Computed values

HCOO adsorbed on C6H6-precovered Mo(321) with 1.2 C6H6 per nm², simulation cell of 1.67 nm² in the surface plane / optB88-vdW//rev-vdW-DF2 (remark: the same calculation in rev-vdW-DF2 missed its lab check on clean surfaces; the clean surface's cell may differ in width) / ΔΔE_ads vs. clean surface (positive = weaker binding): -0.08 eV